Simulation summary

Compound, Space group, System, Theory, Remark, Mean electron mass [m_e]
Cd2ZnF6, Immm, -, GLLB-SC, -, 0.47
tetragonal SrPbTi2O6, "P4/mmm, tetragonal", -2.4% isotropic strain within the (001) plane, r²SCAN, doubtful, 0.65
NaLaSn2O6, P4/mmm, -, GGA-PBEsol, -, 0.22
monoclinic AuCu7O4, "C2/m, monoclinic", -, PBE+D3(BJ), -, 1.40
rhombohedral Ag6SiMoO8, "R3, rhombohedral", -, GGA-PBE, -, 0.59
tetragonal Ca2SbTaO6, "I4/m, tetragonal", -, RPBE, -, 0.54
SnSi5Ge6, Pm, -1.6% uniaxial strain along [100], GLLB-SC, -, 0.27
monoclinic TaNbV2O10, "Pm, monoclinic", -, GGA-PBE, -, 1.34